DFT results

Q: What does TM give for IrNiPd₄ (No. 38) ((001) in-plane biaxial strain of +1.5%)?
A: The density of states within about 0.2 eV of the Fermi energy is 1.391 states/eV per atom, the spin polarisation of the electronic states near the Fermi level is -19.51 % and the largest atomic spin magnetic moment is 1.051 Bohr magnetons.

Q: What does DFT-LDA give for NbV₂Pb₆ (No. 21)?
A: The density of states within about 0.2 eV of the Fermi energy is 0.852 states/eV per atom, the spin polarisation of the electronic states near the Fermi level is 12.18 % and the largest atomic spin magnetic moment is 2.289 Bohr magnetons.

Task: estimate the SOGGA result for Mo₂IrPt₅ (No. 38) ((001) in-plane biaxial strain of +1%).
Answer: density of states within about 0.2 eV of the Fermi energy 0.823 states/eV per atom, E(ε) − E(0) 4.739 meV per atom and mean in-plane stress σ_∥ (positive = tensile) 5.221 GPa

Task: estimate the AM05 result for V₄C₂GaSn (No. 187).
Answer: density of states within about 0.2 eV of the Fermi energy 0.640 states/eV per atom

Q: What does GGA-PBEsol give for CaAuCdGe₂ (No. 119) (using the BaAuCdGe₂ cell parameters)?
A: The density of states within about 0.2 eV of the Fermi energy is 0.249 states/eV per atom.

Q: What does r2SCAN+SOC give for Ta₂WGe₂ (No. 127) ((001) in-plane biaxial strain of -3%)?
A: The density of states within about 0.2 eV of the Fermi energy is 0.497 states/eV per atom, the E(ε) − E(0) is 32.34 meV per atom and the mean in-plane stress σ_∥ (positive = tensile) is -10.77 GPa.

Task: estimate the HSE result for Pt₃Pd₄ (No. 146) (using the Pt₃Ni₄ cell parameters).
Answer: density of states within about 0.2 eV of the Fermi energy 1.175 states/eV per atom

Q: What does r2SCAN-L give for Nb₃S₄Se₂ (No. 156) (using the Re₃S₄Se₂ cell parameters)?
A: The density of states within about 0.2 eV of the Fermi energy is 0.900 states/eV per atom.

Task: estimate the HSE result for La2ZnSi (P4/mmm) (remark: doubtful).
Answer: density of states within about 0.2 eV of the Fermi energy 0.429 states/eV per atom

Q: What does SCAN give for Co₅Ir (No. 123)?
A: The density of states within about 0.2 eV of the Fermi energy is 0.825 states/eV per atom, the spin polarisation of the electronic states near the Fermi level is -26.78 % and the largest atomic spin magnetic moment is 1.856 Bohr magnetons.

Task: estimate the PBEsol+SOC result for CrRh₄ (No. 87) (remark: doubtful: the run may have ended in a false, metastable or unconverged electronic or spin state).
Answer: density of states within about 0.2 eV of the Fermi energy 1.396 states/eV per atom and largest atomic spin magnetic moment 0.001 Bohr magnetons

Task: estimate the HSE result for Hf₂AgAs₄ (No. 115).
Answer: density of states within about 0.2 eV of the Fermi energy 0.129 states/eV per atom

Q: What does HSE give for Cr₄BC (No. 97)?
A: The density of states within about 0.2 eV of the Fermi energy is 0.469 states/eV per atom.

Q: What does HSEsol give for D019 WCo3 (P63/mmc)?
A: The density of states within about 0.2 eV of the Fermi energy is 0.223 states/eV per atom, the spin polarisation of the electronic states near the Fermi level is -15.60 % and the largest atomic spin magnetic moment is 1.116 Bohr magnetons.

Q: What does r²SCAN give for Ta₂NbN₃ (No. 174) ((0001) in-plane biaxial strain of -0.75%)?
A: The density of states within about 0.2 eV of the Fermi energy is 0.093 states/eV per atom, the E(ε) − E(0) is 2.904 meV per atom and the mean in-plane stress σ_∥ (positive = tensile) is -5.220 GPa.

Task: estimate the GGA-PBEsol result for TiMn₂Ga (No. 123) (remark: doubtful).
Answer: density of states within about 0.2 eV of the Fermi energy 0.518 states/eV per atom, avg. Fermi velocity v_F 2.490 10⁵ m/s, spin polarisation of the electronic states near the Fermi level -54.80 %, largest atomic spin magnetic moment 1.784 Bohr magnetons, spin-orbit-induced magnetic anisotropy energy (positive for an easy axis) 0.067 meV per atom and MCA energy density (+ easy axis, − easy plane) 0.849 MJ/m³

Task: estimate the MVS result for Cr₄Zn₂CO (No. 164) (remark: not the ground state; doubtful).
Answer: density of states within about 0.2 eV of the Fermi energy 1.041 states/eV per atom

Task: estimate the MS0 result for TaTi₃C₂V₂ (No. 25).
Answer: density of states within about 0.2 eV of the Fermi energy 0.863 states/eV per atom

Q: What does AM05 give for AgCu₃Ga₃ (No. 107)?
A: The density of states within about 0.2 eV of the Fermi energy is 0.276 states/eV per atom.

Task: estimate the PBEsol+SOC result for Cr₃FeAl₄ (No. 123) (remark: not the ground state).
Answer: density of states within about 0.2 eV of the Fermi energy 0.735 states/eV per atom, largest atomic spin magnetic moment 2.571 Bohr magnetons and maximum absolute local orbital moment 0.033 Bohr magnetons

Task: estimate the rMS-RPBEl result for Mo₂Al₃ (No. 139) (using the Fe₂Al₃ cell parameters) (remark: doubtful).
Answer: density of states within about 0.2 eV of the Fermi energy 0.838 states/eV per atom

Task: estimate the GGA-PBEsol result for MnCo (Pm-3m) (+4.5% uniaxial strain along [001]).
Answer: density of states within about 0.2 eV of the Fermi energy 0.945 states/eV per atom, avg. Fermi velocity v_F 3.036 10⁵ m/s, spin polarisation of the electronic states near the Fermi level 81.28 %, largest atomic spin magnetic moment 2.761 Bohr magnetons, spin-orbit-induced magnetic anisotropy energy (positive for an easy axis) 0.029 meV per atom and MCA energy density (+ easy axis, − easy plane) 0.408 MJ/m³

Q: What does r²SCAN give for Cu₇Sn₃ (No. 12) (+3% uniaxial strain parallel to [001])?
A: The density of states within about 0.2 eV of the Fermi energy is 0.292 states/eV per atom.

Task: estimate the r²SCAN result for Mg₃Y₃Au₂Cu (No. 189) ((112̄0) in-plane biaxial strain of -2.4%).
Answer: density of states within about 0.2 eV of the Fermi energy 0.711 states/eV per atom, E(ε) − E(0) 8.614 meV per atom and mean in-plane stress σ_∥ (positive = tensile) -2.648 GPa

Task: estimate the mBEEF result for AlZnSbO (No. 129).
Answer: density of states within about 0.2 eV of the Fermi energy 0.345 states/eV per atom

Task: estimate the r²SCAN result for Ru9Pt (P-6m2) (+3.6% shear strain between [1-100] and [11-20]).
Answer: density of states within about 0.2 eV of the Fermi energy 0.846 states/eV per atom, E(ε) − E(0) 10.06 meV per atom and τ 6.613 GPa

Q: What does revTPSS give for CaBe2Ge2-type YIr₂Si₂ (+2.4% axial strain along [001] at fixed cross-section)?
A: The density of states within about 0.2 eV of the Fermi energy is 0.538 states/eV per atom.

Q: What does OFR2 give for Tl₃GaAlSb₅ (No. 44) ((010) in-plane biaxial strain of +0.8%)?
A: The density of states within about 0.2 eV of the Fermi energy is 0.063 states/eV per atom.

Q: What does r²SCAN give for TaIr₂In (No. 123)?
A: The density of states within about 0.2 eV of the Fermi energy is 0.711 states/eV per atom and the avg. Fermi velocity v_F is 4.195 10⁵ m/s.

Q: What does GGA-PBEsol give for Ni3Ag (I4/mmm)?
A: The density of states within about 0.2 eV of the Fermi energy is 1.411 states/eV per atom, the spin polarisation of the electronic states near the Fermi level is -72.80 % and the largest atomic spin magnetic moment is 0.534 Bohr magnetons.

Q: What does r2SCAN+rVV10 give for Br (I4/mmm)?
A: The density of states within about 0.2 eV of the Fermi energy is 0.418 states/eV per atom, the avg. Fermi velocity v_F is 13.04 10⁵ m/s and the relative energy vs. the Cmce polymorph is 213.6 meV per atom.

Q: What does r2SCAN+rVV10 give for BaPdSiGe₂ (No. 107)?
A: The density of states within about 0.2 eV of the Fermi energy is 0.377 states/eV per atom.